{"formula": "GaN (gallium(III) nitride)", "case": "(B_{Ga}–Fe_{Ga}) defect complex, net spin 5 μB at charge 0 and 4 μB at charge -1", "xc": "r2SCAN meta-GGA", "remark": "such barriers missed their lab check, and real ones can be far lower", "classical electron-capture energy barrier from the crossing of the configuration-coordinate curves, initial charge 0 [eV]": 0.10, "nonradiative electron capture barrier in the Marcus approximation, charge state 0 before capture [eV]": 0.10, "ΔE_b for hole capture, q = -1 (classical, from potential energy curves along the configuration coordinate) [eV]": 1.90, "Marcus barrier for valence-band hole capture by the -1 charge state [eV]": 1.82}